Calculated properties

compound  case  method  remark  result
4H-SiC(0001), with one H on each top Si atom  band of the Si-H stretch of SiH bonded to three C (the higher in wavenumber of 2 such; 2 modes per cell) at the reacting site after the step Si-H* + HfCl4 → Si-HfCl3* + HCl, 1.0 nm² cell  r²SCAN+rVV10  not checked against measurements; the product may have lower forms  absolute IR intensity A per cell (E-field perpendicular to the surface) 13 km/mol
H at the Σ13 (31-40)[0001] symmetric tilt grain boundary in hcp Ru  most stable interstitial site, one solute atom per 0.83 nm²  DFT-r2SCAN  this method missed its lab check  E_seg relative to an interstitial site in bulk Ru (negative if bound) -0.22 eV
gaseous ZnMe(OAc)⁺  doublet, cation of: (acetato)(methyl)zinc  ωB97X-D3(BJ)  -  center-to-ligand Zn-C separation 2.191 Å; minimum Zn–O distance between central atom and ligand 1.950 Å; maximum Zn–O distance (central atom to ligand) 1.961 Å; min ∠C-Zn-O 141 degrees; widest C–Zn–O angle 151 degrees; O-Zn-O bond angle 68 degrees
polar orthorhombic (Pca21) Hf0.5Zr0.5O2 with Al on 12.5% of the cation sites and Nb on 12.5% of the cation sites  stress-free, one quasi-random Hf12Zr12Al4Nb4O64 cell, uniform polarization reversal through the tetragonal structure  HSE06 on r²SCAN+rVV10 geometries  not checked against measurements; the tetragonal structure is distorted; the reversed state isn't stable  energy barrier to the tetragonal phase 6.4 meV per formula unit